Calculations on orthorhombic ReS6Se2Ta3 (Imm2, No. 44) (ε_biax = +3% in the (010) plane, all other strains zero) with mTASK yield a N(E) within ~0.4 eV of EF of 0.353 states/eV per atom.

With r2SCAN+SOC, we obtain for orthorhombic NbPd2 (Immm, No. 71) (-1.2% isotropic strain within the (001) plane) a theoretical VBM–CBM gap of 0.0 eV.

Calculations on SrZrO3 (Pnma) (+2% biaxial strain in the (100) plane) with HSE (remark: doubtful) yield a directionally averaged hole effective mass (harmonic mean) of 8.832 m_e.

With B3PW91, we obtain for triclinic As4Ca2In2Sr (P1, No. 1) (ordered Cm structure) a theoretical VBM–CBM gap of 1.2 eV.